r2SCAN run on orthorhombic lanthanum diselenide [Immm, orthorhombic], (100) surface, 4.3 Å film finished: mean nearest-neighbor separation = 2.670 angstrom, film thickness t from the outermost nuclear positions = 2.648 angstrom, shortest interatomic distance = 2.388 angstrom
PET-MAD-S 1.6 (machine-learned potential) run on monoclinic BaH₂At [Cm, monoclinic], Te substitutional on At (22-fold site), 1 in 8 (remark: doubtful) finished: ΔE_sub = 1.30 eV
r2SCAN run on TiPt₅, (100) thin film, about 10 Å thick, with Co for the outermost Pt (remark: doubtful) finished: density of electronic states g(E) within roughly 0.2 eV on either side of the Fermi level = 0.672 states/eV per atom, degree of spin polarisation around EF = -28.83 %, maximum spin magnetic moment on a single atom = 2.107 μ_B
PET-MAD-S 1.6 (machine-learned potential) run on CaTaIr [P4/nmm] finished: lowest ω_opt(Γ) (< 0 if imaginary) = 92.95 cm⁻¹